crystal & symmetry & case & theory & remark & result \\
\hline
HCOOH(ads) → COOH(ads) + H(ads) on Ir(111) at a Cl precoverage of 7.8 nm⁻² & - & surface cell area 1.03 nm² & harmonic transition-state theory on r²SCAN+rVV10//rev-vdW-DF2 & the same calculation in rev-vdW-DF2 missed its lab check on clean surfaces' barriers; the layer rearranges into a higher form than its reference, and a lower one may exist; the search may have missed a lower arrangement of the layer & 200 °C forward rate constant, log10(k/s⁻¹) 6.1; 300 °C forward rate constant, log10(k/s⁻¹) 6.8; 400 °C forward rate constant, log10(k/s⁻¹) 7.3; log10 of the backward rate constant in site⁻¹ s⁻¹ at 300 °C and unit coverages 4.8; log10(sr) at 300 °C, with sr the reactive sticking coefficient without blocking by the layer -5.9 \\
the reaction CH3CH2I* → CH3CHI* + H* on Ru(0001) precovered with 5.9 CH3 per nm² & - & 1.02 nm² cell & RPBE//rev-vdW-DF2 & the barrier may be too high, as the path starts above the reactants' lowest state & transition-state energy relative to the adsorbed reactant 1.49 eV \\
amorphous In-Ga-Zn oxide (In:Ga:Zn = 3:2:1) & - & Ga atom (bonded to 5 O; to 6 O without the defect; 2.39 Å from the defect) at an O vacancy with one H 2.3 Å away (charge -1; as H on metal; the missing O was bonded to 2 In and 2 Ga; the metals nearest to the vacant site are In at 1.8 Å, Ga at 2.2 Å, In at 2.4 Å, Ga at 2.4 Å and In at 2.8 Å) & DFT (r2SCAN) & such values missed their lab check; a learned potential made the glass; metals trap two of the electrons, and in HSE06 such forms are almost never as stable as charge +1 & ⁷¹Ga QCC (C_Q) -7.1 MHz; EFG asymmetry parameter η 0.56 \\
β-Si3N4(0001) with 6.0 NH2 and 6.0 NH per nm² & - & band of the bend of CH bonded to two C and Ru (mixed with the C-C stretch of CH bonded to two C and Ru; the 2nd highest in wavenumber of 4 such; one mode per cell) at the reacting site after the step N-H* + Ru(EtCp)(dmpd) → N-Ru(EtCp)* + Hdmpd (dmpd = 2,4-dimethylpentadienyl), 1.5 nm² cell & r²SCAN+rVV10 & not checked against measurements; the product may have lower forms & out-of-plane IR intensity per cell 0.8 km/mol \\
amorphous 1:3:2 indium-gallium-zinc oxide & - & O atom (bonded to 2 Ga and 1 Zn at 1.83 to 1.93 Å), defect-free quenched configuration #8 & r²SCAN with semicore states & such values missed their lab check; a learned potential made the glass; the sign means little, as η is near 1 & ¹⁷O quadrupolar coupling constant C_Q -4.75 MHz \\
polar orthorhombic (Pca21) HfO2 with Ba on 6.25% of the cation sites and Ta on 12.5% of the cation sites & - & stress-free, one quasi-random Hf26Ta4Ba2O64 cell, single domain, axis 1 the long one and 3 along the polarization as counted from fluorite & DFT (LDA) & not checked against measurements & e33 piezoelectric coefficient -1.41 C/m2; e31 piezoelectric coefficient -1.63 C/m2; e32 piezoelectric coefficient -1.79 C/m2; e15 piezoelectric coefficient -0.22 C/m2; e24 piezoelectric coefficient 0.61 C/m2 \\
interstitial H in the Cu(100) subsurface & - & weakest-bound H at 10.2 atoms/nm² (6/cell), most stable subsurface site at depth ≤ 2.15 Å, others still adsorbed & rev-vdW-DF2 & a host atom moved far off its site; metastable, as a structure with another adatom moved lies lower & H vib. freq. (fixed host, min. of 3 modes) 470 cm^-1; second lowest of the three H normal-mode frequencies in a rigid host 721 cm^-1; vibrational wavenumber of H in the frozen host (highest of its three modes) 1257 cm^-1 \\
indium-doped ZrO2 in the polar Pca2_1 phase, In on 6.25% of cation sites with compensating V_O on 1.56% of O sites & - & film orientation (001), +2% biaxial strain, single quasi-random Zr30In2O63 supercell, lowest unconstrained path located for switching 32 formula units & DFT (LDA) & not checked against measurements; the path passes a structure below both polar states; the saddle is unconfirmed & ferroelectric switching barrier 15.5 meV per formula unit \\
TiSi2 & Cmcm & vacancy-assisted Pt migration, substituting for Ti, with an Ti vacancy partner, cell setting a < c < b & DFT (r2SCAN) & not checked against measurements & binding energy of the solute–vacancy pair (positive values mean binding) 0.26 eV \\
diffusion of the pair of substitutional Al and a vacancy on Si sites along the coincidence interface of tetragonal WSi2(110) with Ti-terminated TiN(111) & - & coincidence-site match of 4:9 surface cells, θ = 0.2°, TiN strain 1.2%, 0.4% & RPBE & the same calculation in r2SCAN missed its lab check; an idealized interface & E_segr vs the same defect in bulk WSi2 (<0 = bound) -0.36 eV \\
Pt(111) surface, no adsorbates or surface termination groups & - & reaction N2H4 → NHNH2* + H* (dissociative adsorption), 1.07 nm² surface cell & rev-vdW-DF2//r²SCAN+rVV10 & not checked against measurements; its electronic state is in doubt & pre-reaction adsorption energy, negative when bound -1.50 eV; energy of reaction, from isolated reactants to product -1.11 eV; reaction energy for the lowest-energy site found, from separated reactants to product -1.31 eV \\
HI* → H* + I* on Al-terminated D0₂₃-ZrAl3(110) & - & - & harmonic transition-state theory on RPBE//rev-vdW-DF2 & - & 200 °C forward rate constant, log10(k/s⁻¹) 12.2; 300 °C forward rate constant, log10(k/s⁻¹) 12.2; 400 °C forward rate constant, log10(k/s⁻¹) 12.2; log10 of the backward rate constant in site⁻¹ s⁻¹ at 300 °C and unit coverages -2.8; common logarithm of the reaction probability per molecule striking the surface from the gas at 300 °C -2.3 \\
amorphous 5:1:3 indium-gallium-zinc oxide & - & O atom (bonded to 2 In and 1 Zn at 1.84 to 2.12 Å), defect-free quenched configuration #6 & r²SCAN with semicore states & such values missed their lab check; a learned potential made the glass & ¹⁷O quadrupolar coupling constant C_Q 5.05 MHz \\
CF4/Ti(0001), clean surface & - & 0.84 intact molecules per nm² & rev-vdW-DF2 & the same calculation in r2SCAN+rVV10 missed its lab check; the program warned about an electronic state & E_ads (negative for stable adsorption) -0.12 eV \\
surface-hydroxylated m-ZrO2(-111) (4.5 OH_br/nm²) & - & C atom (in C12H10Co2O6; bonded to O and Co; one of 5 alike) of reacted dicobalt hexacarbonyl tert-butylacetylene (rearranged), θ = 0.75 nm⁻² & r²SCAN on r²SCAN+rVV10 geometries & other products may be lower & ground-state partial charge on C from Bader analysis 0.92 e; CLS_max − CLS_min for C 1s over like atoms (initial state) 0.34 eV \\
O interstitial near where Al2O3 meets the (0001) face of GaN & - & 0.0 Å into the GaN from interface 2, the N face, (000-1), of GaN against Al2O3, bonded to 3 Ga at charge +2, bonded to 3 Al at charge -2 & DFT (r2SCAN) & one site in one model; a metastable level in HSE06; not converged with the cell's size; its depth differs with its charge; the same calculation in HSE06 missed its lab check & defect transition level (-1/-2) above EV of GaN 0.38 eV \\